Calculated properties

Calculations on the reaction C8H20NSi* + H2 → SiMe2(nBu)(NMe2) + H* at a full inhibitor layer of butyl(dimethylamino)dimethylsilane (bound by SiMe2(nBu)(NMe2) → SiC8H20N* + ½ H2; 2.0 per nm²) on bare W(110) (1.48 nm² cell) with optB88-vdW//r2SCAN+rVV10 (remark: r2SCAN+rVV10 missed its lab check on layers' densities and losses) yield a reaction energy before product desorption, relative to the separated reactants of -0.43 eV, an E(separated products) − E(separated reactants) of 0.57 eV and a desorption energy of the gaseous by-product of 1.00 eV.
With r2SCAN+rVV10, we obtain for the reaction Cu(hfac)2 → Cu(hfac)* + hfac* (Cu(hfac)2 = bis(hexafluoroacetylacetonato)copper) on pristine Ru(0001) (1.57 nm² cell) (remark: not checked against measurements) a reaction energy before product desorption, relative to the separated reactants of -4.77 eV.